Computed values

We ran r2SCAN+D4 on the neutral antimony vacancy (VSb) (site 4 of 8) in In7AlSb8 (space group P1) (calculated in a cell of 32 atoms) and found that its calculated energy of the lowest unoccupied state relative to the highest occupied state is 0.000 eV.